WSBr (space group F-43m), V substituting for W, 1 in 8; DFT-PBE; computed maximum gap around the Fermi energy: 0.341 eV; computed HOMO-LUMO gap: 0.096 eV
NbO4Zr (space group P-4m2, tetragonal), neutral vacant Zr site, simulation box of 24 atoms; DFT-r2SCAN; average outward displacement of the defect's nearest neighbors: 0.326 Å; maximum change in position of a host atom: 0.335 Å
CuPt-ordered GaP0.5As0.5, (11-20) facet, 4.0 Å thin film; DFT-PBE; computed band gap: 1.75 eV [expt.: bulk GaP0.5As0.5 (alloy, F-43m): band gap = 2.05 eV]
IrPtSi2 (space group Pmn2_1, orthorhombic), (100) facet, 5.3 Å thin film; DFT-PBEsol; mean NN distance: 2.355 Å; film thickness measured between the outermost atomic centers: 3.410 Å; shortest interatomic distance: 2.325 Å